First-principles data

Task: estimate the HSE06 result for ZnSnO2 in Pca21, No. 29 (wavelength: 589).
Answer: HSE06 refractive index at 589 nm 2.20 and birefringence at 589 nm from the HSE06 band structure 0.006

Task: estimate the HSE06 result for ScGaO3 in P63cm, No. 185 (wavelength: 589).
Answer: HSE06 refractive index at 589 nm 1.94 and birefringence at 589 nm from the HSE06 band structure 0.018

Task: estimate the HSE06 result for Pb4HfTiO8 in P-4b2 (wavelength: 589).
Answer: HSE06 refractive index at 589 nm 2.27 and birefringence at 589 nm from the HSE06 band structure 0.017

Q: What does HSE06 give for CdI2-type nickel dioxide (wavelength: 589)?
A: The HSE06 refractive index at 589 nm is 3.14 and the birefringence at 589 nm from the HSE06 band structure is 0.673.